ordered Zn2Sn0.5Ge0.5O4 (space group No. 12), V_Zn^{×} (6-fold site), 28-atom host supercell, chemical potentials taken from the elemental phases by GGA-PBEsol => formation energy 5.39 eV
BaBiSe3 (space group No. 2), Te_Se (5-fold site), on 1 of 18 sublattice sites by r²SCAN => substitution energy 0.54 eV
BaCu4As2 (space group R-3m), (10-10) surface, 6.0 Å film by WC (remark: doubtful: it includes the strain energy of another functional's geometry) => surface energy 0.87 J/m²
Ge6Sn (space group No. 166), Ge_Sn^{×}, 42-atom simulation cell, Ge-rich chemical potentials by r²SCAN => formation energy 0.01 eV
ordered CuIn0.5Al0.5O2 (space group No. 51) by mBEEF => theoretical widest gap near the Fermi level 1.297 eV, theoretical gap between filled and empty levels 1.297 eV
Ca2N3Nb (space group No. 15) by PET-OMat-S (machine-learned potential) => formation energy -1.20 eV per atom
Hg2OS (space group No. 122) by r²SCAN => lattice constant a 5.559 Å, lattice constant c 11.19 Å, density 8.630 g/cm³, mean distance to the nearest neighbour 2.351 Å, mean distance from Hg to its 4 nearest neighbours 2.420 Å
(10-10) CaInPt2 surface (space group No. 194), 7.9-Å-thick slab by rev-vdW-DF2 => theoretical band gap 0.00 eV
GaLuO3 (space group No. 167) by r²SCAN+D3(BJ)-ATM => hole mass (harmonic mean over directions) 1.444 m_e, highest zone-centre vibration of the computed cell 737.7 cm⁻¹
Ga3IrY2 (space group No. 194) by HISS => density of states within about 0.4 eV of the Fermi level 0.181 states/eV per atom
CaZnGe (space group P63/mmc), (11-20) surface, 6.4 Å film by vdW-DF3-opt1 => work function 4.22 eV
(10-10) AlIrTa surface (space group No. 189), 19.3-Å-thick slab by r²SCAN => density of states within about 0.2 eV of the Fermi level 0.520 states/eV per atom
ordered In0.6Ga0.4P (space group No. 5), As_P (site 1 of 3), on 1 of 15 sublattice sites by HSE => substitution energy 0.04 eV
MnAl12 (space group Im-3) by HISS => density of states within about 0.4 eV of the Fermi level 0.216 states/eV per atom
HfSSe (space group No. 12), two-dimensional crystal, 3-layer slab by vdW-DF-cx => theoretical band gap 0.65 eV
B19 MoRh by DFT-LDA (remark: doubtful: it includes the strain energy of another functional's geometry) => formation energy -0.23 eV per atom
GST124, two-dimensional crystal by DFT-LDA (remark: doubtful) => ionization energy 5.33 eV
CoS3Sb (space group No. 12) by HSE => theoretical band gap 0.00 eV
hexagonal lithium manganese borate, V_O^{×} (site 3 of 3), supercell of 36 atoms by HSE (remark: not the ground state) => mean outward shift of the defect site's first shell of neighbours -0.140 Å, largest shift of a host atom 0.288 Å
CoRuP2 (space group P21/m), (001) surface, 5.8 Å film by r²SCAN => mean distance to the nearest neighbour 2.238 Å, distance between the film's outermost nuclei 4.767 Å, shortest distance between two atoms 2.165 Å
SrGaSiH (space group P3m1) by PET-MAD-S 1.6 (machine-learned potential) => formation energy -0.51 eV per atom
(100) Hf4IrRu3 surface (space group No. 139), 11.4-Å-thick slab by HISS => theoretical band gap 0.00 eV
La2Pd2Zn (space group No. 12) by HSE => density of states within about 0.4 eV of the Fermi level 0.566 states/eV per atom
(010) N6ScY2Zr3 surface (space group No. 12), 9.8-Å-thick slab by PET-OMat-S (machine-learned potential) => surface energy 2.00 J/m²